First-principles data

Ti2Zr2C3 in C2/m; DFT (PBEsol); Debye temperature from elastic constants: 689.6 K
AlAuNb in I4mm; DFT (PBEsol); Debye temperature from elastic constants: 319.2 K
ZrHfN2 in Pmmn; DFT (PBEsol); Debye temperature from elastic constants: 583.0 K
NiGa2Al in Cmcm; DFT (PBEsol); Debye temperature from elastic constants: 370.3 K
SrTeH6 in C2/m; SevenNet-0 (machine-learned potential); Debye temperature from elastic constants: 276.0 K
La3Al4 in Immm; PET-MAD-S 1.6 (machine-learned potential) (remark: doubtful: it relaxed to a cell whose proportions differ from the given one's by over 8%); Debye temperature from elastic constants: 236.4 K
RuMnCrSb in F-43m; DFT (PBEsol) (remark: doubtful); Debye temperature from elastic constants: 411.6 K
GaAl3BaO7 in P6_3; r2SCAN meta-GGA; Debye temperature from elastic constants: 627.9 K
Nb4B7C in P-6m2; PET-OMAD-S (machine-learned potential); Debye temperature from elastic constants: 813.6 K
NaGeP in P6_3mc; DFT (PBEsol); Debye temperature from elastic constants: 347.7 K
Ru2MnMo2Ta in I4/mmm; MACE-MPA-0 (machine-learned potential); Debye temperature from elastic constants: 304.6 K
Mo5V4 in C2/m; DFT (PBEsol); Debye temperature from elastic constants: 453.0 K